## Cu5Si2Te7 [C2]
r²SCAN+rVV10 results
formation energy: -0.1 eV atom⁻¹